| Crystal | Case | Method | Remark | Result |
|---|---|---|---|---|
| HI on PF3-precovered Mo(110) (3.6 PF3/nm²) | 1.12 nm² cell | r2SCAN+rVV10//rev-vdW-DF2 | the same calculation in rev-vdW-DF2 missed its lab check on clean surfaces | adsorption energy (negative values indicate binding) -1.11 eV |
| WF6 on amorphous Si3N4 (4.3 F and 4.3 NH per nm²) | coverage 0.86 per nm², intact | HSE06-D3//r2SCAN+rVV10 | not checked against measurements; one small patch, and a learned potential made the glass; the surface is metastable, as it has a lower form; at best metastable, as a reacted form is lower in r2SCAN+rVV10 | E_ads (negative for stable adsorption) -0.48 eV |
| pyridine adsorbed on Si(111), with one OH on each top Si atom | coverage 0.87 per nm², intact | RPBE-D3//r2SCAN+rVV10 | not checked against measurements; an idealized termination | E_ads (negative for stable adsorption) -0.66 eV |
| CO adsorbed on Si-terminated NbSi2(10-12) with 13.7 × 10¹⁴ atoms/cm² of predeposited Si | 1.53 nm² cell | optB88-vdW//rev-vdW-DF2 | the same calculation in rev-vdW-DF2 missed its lab check on clean surfaces; the surface itself rearranges; the layer has a lower arrangement that the search missed | adsorption energy (negative values indicate binding) -1.14 eV; coverage-induced change in adsorption energy from the clean surface (positive if weaker) 0.23 eV |